Crystal	System	Theory	Remark	Electron barrier height for polarization directed away from the interface [eV]	Electron Schottky barrier height with polarization pointing toward the interface [eV]	E_F − E_V at the interface that the polarisation points away from [eV]	Hole SBH at the interface on the head side of the polarization vector [eV]
shorted SrRuO₃(001)/PbTiO₃(001)/SrRuO₃(001) MFM stack (tetragonal P4mm ferroelectric, SrO electrode termination)	film: 17 cation layers, termination: TiO₂, biaxial strain: -1%, electrodes: SrRuO₃ (cubic perovskite) strained to the film, model: abrupt single-domain	TASK on r2SCAN+rVV10 geometries	the same calculation in HSE06 missed its lab check; sensitive to spin; carriers spilled into the film in r2SCAN+rVV10, so barriers and fields reflect a pinned band edge, not the interface	1.82	-0.20	0.61	2.63
a shorted capacitor of polar (Pca21) Hf0.5Zr0.5O2 (001) between Mo(110) electrodes	8 cation planes thick, ordered alloy, at -1% biaxial strain, bcc Mo strained to fit the film, abrupt single-domain model, polarization counted from cubic fluorite	PBEsol on r2SCAN+rVV10 geometries	the same calculation in HSE06 missed its lab check	1.65	1.65	2.40	2.41
wurtzite Al₀.₆₇Sc₀.₃₃N(0001) film sandwiched between two Pt(111) electrodes under short-circuit boundary conditions	8 cation planes thick, ordered alloy with zigzag chains of the rarer cation, at -1% biaxial strain, fcc Pt strained to fit the film, abrupt single-domain model	spin-polarized r2SCAN+rVV10 on geometries relaxed without spin	the same calculation in HSE06 missed its lab check	2.00	2.35	1.47	1.11
shorted SrRuO₃(001)/BaTiO₃(001)/SrRuO₃(001) MFM stack (tetragonal P4mm ferroelectric, SrO electrode termination)	17 cation planes thick, ending in TiO2, cubic perovskite SrRuO3 strained to fit the film, abrupt single-domain model, with Al in place of all the outermost cations at its top interface, polarized toward the top interface, reached by spontaneous reversal from the opposite polarity	PBEsol with a finer k-mesh on r2SCAN+rVV10 geometries	the same calculation in HSE06 missed its lab check; sensitive to spin	1.03	0.98	0.79	0.84
orthorhombic (Pca2_1) Hf₀.₅Zr₀.₅O₂(111) ferroelectric capacitor with Ru(0001) electrodes at zero bias	6 cation layers, ordered alloy, hcp Ru strained to match the film, abrupt interfaces, single domain, P referenced to cubic fluorite, 1/4 extra O per outermost cation at the top interface, P pointing toward that interface	LDA on r2SCAN+rVV10 geometries	the same calculation in HSE06 missed its lab check	1.51	1.64	2.46	2.34
orthorhombic (Pca2_1) Hf₀.₅Zr₀.₅O₂(001) ferroelectric capacitor with W(110) electrodes at zero bias	8-cation-layer monodomain film, cation-ordered, sharp interfaces, bcc W electrodes strained to the film lattice, 1/2 excess H per terminal cation at the top interface, P referenced to cubic fluorite and directed toward the top electrode	LDA on r2SCAN+rVV10 geometries	the same calculation in HSE06 missed its lab check	1.31	1.44	2.69	2.56
short-circuited SrNbO₃(001)/wurtzite AlN(0001)/SrNbO₃(001) capacitor with NbO₂-terminated electrodes	8-cation-layer film, SrNbO₃ (cubic perovskite) strained to the film lattice, abrupt monodomain model	PBEsol on r2SCAN+rVV10 geometries	the same calculation in HSE06 missed its lab check; the electrode is strained by up to 5.7%; an electrode reconstructed	2.07	1.73	2.14	2.48
ferroelectric Pca2_1 Hf₀.₅Zr₀.₅O₂(001) film sandwiched between Ti-terminated TiN(111) electrodes under short-circuit conditions	8 cation planes thick, ordered alloy, rock-salt TiN strained to fit the film, abrupt single-domain model, polarization counted from cubic fluorite, with 1/6 O removed for each outermost cation at its top interface, polarized away from the top interface	TASK on r2SCAN+rVV10 geometries	the same calculation in HSE06 missed its lab check; the film became distorted at an interface	1.02	0.62	4.29	4.69
a shorted capacitor of tetragonal (P4mm) PbZr0.5Ti0.5O3 (001) between Ag(001) electrodes	17 cation planes thick, ending in (Zr,Ti)O2, ordered alloy, fcc Ag strained to fit the film, abrupt single-domain model	PBEsol on r2SCAN+rVV10 geometries	the same calculation in HSE06 missed its lab check; sensitive to the k-mesh; a band edge is near the Fermi level in r2SCAN+rVV10, so carriers may spill into the film	1.63	0.12	0.78	2.30
wurtzite Al₀.₆₇Sc₀.₃₃N(0001) film sandwiched between two Al(001) electrodes under short-circuit boundary conditions	8 cation layers, ordered zigzag chains of the minority cation, mismatch taken up by straining the fcc Al, abrupt interfaces, no domain walls	TASK on r2SCAN+rVV10 geometries	the same calculation in HSE06 missed its lab check; an electrode reconstructed	0.81	1.61	3.20	2.40